LDA on r²SCAN geometries run on cubic cadmium(II) sulfide (F-43m, no. 216), γ-line for a rigid shift of 1/6[11-2] on the (111) plane, in the glide set, beside an intrinsic fault, as in twinning (remark: not checked against measurements) finished: unstable stacking fault energy (relaxed only along the normal, relative to the perfect crystal) = 701 mJ/m², fault energy after the whole slip (relaxed only along the normal, relative to the perfect crystal) = -2.0 mJ/m²